When the etch step (*Si)2(*SiCl)SiCl → the surface without it + SiCl2(g) (SiCl2 leaving, with its neighbour's Cl) on mono-Cl-terminated Si(100)-(2×1) (one Cl bonded to each dimer atom) (1.18 nm^2 surface supercell) is calculated with transition-state theory on RPBE//r2SCAN+rVV10 (remark: r2SCAN+rVV10 missed its lab check on barriers; for the first to leave a perfect terrace; the products lie above the transition state), the log10 of the barrier-crossing rate constant in s⁻¹ at 25 °C is -58.9, the log10 of the barrier-crossing rate constant in s⁻¹ at 250 °C is -27.3 and the log10 of the barrier-crossing rate constant in s⁻¹ at 600 °C is -10.4.
We ran transition-state theory on HSE06-D3(BJ)//r2SCAN+rVV10 on the reaction Cl* + H* → HCl(g) (recombinative desorption; both atoms leave one Si atom) with both atoms from the first of two neighbouring top atoms that aren't dimerised (SiH-Cl and SiH-H) on otherwise H-terminated 1 ML Si on Ge(001)-(2×1) (periodic surface cell, 2.56 nm²) (remark: r2SCAN+rVV10 missed its lab check on barriers) and found that its log₁₀ of the first-order rate constant for barrier crossing at 300 °C, in s⁻¹ is -9.6, its log₁₀ of the first-order rate constant for barrier crossing at 400 °C, in s⁻¹ is -6.1 and its log₁₀ of the first-order rate constant for barrier crossing at 500 °C, in s⁻¹ is -3.5.